low-density amorphous structure of InGaZnO4 at 4.75 grams per cubic centimetre, Zn atom (neighbours O at 1.89, 1.91, 2.04 and 2.12 Å; nearest metal Ga at 3.05 Å; 2.32 Å from the defect) at interstitial H (charge +1; as a hydroxyl; nearest metals Zn at 2.3 Å, Zn at 2.4 Å, In at 2.6 Å, Zn at 2.7 Å and Ga at 2.9 Å) / LAK on r²SCAN geometries (remark: such values missed their lab check; a learned potential made the glass) / C_Q(⁶⁷Zn): 29.8 MHz / asymmetry parameter η of the electric field gradient tensor: 0.46